First-principles data

When a (110) slab of chalcopyrite CuAlTe<sub>2</sub> (8.5 Å thin film) is calculated with PBE+D3(BJ), the E<sub>vac</sub> − E<sub>VBM</sub> is 5.0 eV.